Hydrogen at an interstitial site in Cu2O [Pn-3m, cubic] (spin state with total moment 1 μB for defect charge 0 and 0 μB for defect charge -1, metastable form of the defect at charge 0) was studied in r2SCAN meta-GGA (remark: one vibration describes it poorly; the carrier changes its orbital on the way; such barriers missed their lab check, and real ones can be far lower), where its Marcus capture barrier (electron capture at charge 0) equals 0.28 eV.
The complex formed by a carbon-for-oxygen substitution and an oxygen monovacancy in monoclinic HfO2 [P21/c, monoclinic] (3-fold Hf-coordinated O site (mean distance 2.08 Å) and 3-fold Hf-coordinated O site (mean distance 2.08 Å), total magnetic moment 1 μB for q = +3 and 0 μB for q = +2, metastable configuration for q = +2) was studied in HSE06 hybrid DFT (remark: it has rearranged away from the named sites; one charge is never the lowest (negative U); the host also self-traps holes; such barriers missed their lab check, and real ones can be far lower), where its Marcus capture barrier (hole capture at charge +2) equals 0.60 eV.
Within HSE06 hybrid DFT, the complex formed by a fluorine-for-carbon substitution and a carbon monovacancy in 4H-SiC (hexagonal and quasi-cubic C sites, net spin 1 μB at charge +2 and 0 μB at charge +1, metastable configuration at charge +2) (remark: it has rearranged away from the named sites; such barriers missed their lab check, and real ones can be far lower) is found to have a Marcus capture barrier (electron capture at charge +2) of 1.39 eV and a Marcus capture barrier (hole capture at charge +1) of 0.00 eV.
Within HISS, Zn on In's site next to interstitial H in bixbyite In2O3 [Ia-3] (on the In site with 6 O neighbours at a mean 2.19 Å, net spin 1 μB at charge +1 and 0 μB at charge 0, in a metastable form at charge +1) (remark: the carrier changes its orbital on the way; the host also self-traps holes; such barriers missed their lab check, and real ones can be far lower) is found to have a Marcus capture barrier (hole capture at charge 0) of 0.04 eV.
Li on Ga's site next to interstitial H in beta-Ga2O3 [C2/m] (on the Ga site with 4 O neighbours at a mean 1.84 Å, net spin 1 μB at charge 0 and 0 μB at charge -1) was studied in DD-r2SCAN (remark: the host also self-traps holes; such barriers missed their lab check, and real ones can be far lower), where its Marcus capture barrier (hole capture at charge -1) equals 0.10 eV.
The complex formed by a silicon monovacancy and hydrogen at an interstitial site in zinc-blende SiGe [F-43m, cubic] (ordered alloy, total magnetic moment 0 μB for q = +1 and 1 μB for q = 0) was studied in HSE06 hybrid DFT (remark: such barriers missed their lab check, and real ones can be far lower), where its Marcus capture barrier (electron capture at charge +1) equals 1.37 eV, its classical capture barrier from the configuration-coordinate curves (hole capture at charge 0) equals 0.00 eV and its Marcus capture barrier (hole capture at charge 0) equals 0.00 eV.
The complex formed by substitutional antimony and carbon at an interstitial site in Si (total magnetic moment 0 μB for q = +1 and 1 μB for q = 0) was studied in r2SCAN meta-GGA (remark: such barriers missed their lab check, and real ones can be far lower), where its Marcus capture barrier (hole capture at charge 0) equals 0.11 eV.
Within HISS, a silver-for-aluminum substitution in AlN (total magnetic moment 2 μB for q = 0 and 1 μB for q = -1) (remark: such barriers missed their lab check, and real ones can be far lower) is found to have a Marcus capture barrier (hole capture at charge -1) of 1.00 eV.
Ga on Hf's site next to a vacancy of O in HfZrO4 [Pc] (on the O site with 2 Hf + 1 Zr neighbours at a mean 2.11 Å, net spin 0 μB at charge +1 and 1 μB at charge 0, in a metastable form at charge +1) was studied in r2SCAN meta-GGA (remark: one charge is never the lowest (negative U); such barriers missed their lab check, and real ones can be far lower), where its Marcus capture barrier (electron capture at charge +1) equals 0.00 eV.
The silicon–vacancy pair in cubic diamond (C) (total magnetic moment 1 μB for q = +1 and 2 μB for q = 0) was studied in r2SCAN meta-GGA (remark: one charge would lose its carrier to a band; from an extrapolated curve; such barriers missed their lab check, and real ones can be far lower), where its Marcus capture barrier (hole capture at charge 0) equals 0.03 eV.
Within HISS, a manganese-for-titanium substitution in anatase TiO2 (total magnetic moment 4 μB for q = -1 and 5 μB for q = -2) (remark: the carrier changes its orbital on the way; the host also self-traps holes; such barriers missed their lab check, and real ones can be far lower) is found to have a Marcus capture barrier (hole capture at charge -2) of 0.75 eV.
Cr on Si's site in Si2N2O [Cmc21] (net spin 2 μB at charge 0 and 3 μB at charge -1) was studied in HISS (remark: such barriers missed their lab check, and real ones can be far lower), where its Marcus capture barrier (electron capture at charge 0) equals 1.50 eV, its classical capture barrier from the configuration-coordinate curves (hole capture at charge -1) equals 1.15 eV and its Marcus capture barrier (hole capture at charge -1) equals 0.96 eV.